Computed values

At the PBEsol ΔSCF on r2SCAN+rVV10 geometries level, an F atom (in F5Mo; bonded to Mo; F-Mo 1.82 Å) of reacted MoF6 (split into F5Mo (on O and W) and F (on W)) on p(2×1)-O/W(110) (0.5 ML, threefold hollow) (surface coverage 0.88 nm⁻²) (remark: not checked against measurements; other products may be lower) shows a F 1s binding energy shift relative to F bonded to Mo in gas-phase MoF₆ (work function of the adsorbate-free surface added) of -3.45 eV.
At the RPBE ΔSCF on r2SCAN+rVV10 geometries level, an F atom (bonded to Ti, and to Ru of the surface; one of 2 alike) of intact adsorbed TiF4 on (2×2)-O_hcp/Ru(0001) at θ_O = 0.25 (surface coverage 0.99 nm⁻²) (remark: not checked against measurements; a bond of the surface opens) shows a F 1s binding energy shift relative to F bonded to Ti in gas-phase TiF₄ (work function of the adsorbate-free surface added) of -3.93 eV.